Calculations on Sb on Zn's site in ZnInGaO4 (R3m) (ordered model, charge +1, no free-carrier scattering, 1e20 defects/cm³, 300 K, relaxation-time approximation) with HSE06 (partly with r2SCAN force constants) + T-matrix and Boltzmann transport (remark: the same calculation in r2SCAN missed its lab check on dopants that give free carriers; the defect's scattering is probably a little low; the real, disordered material conducts heat much less well) yield a frequency below which phonons contribute 50% of κL of 2.5 THz.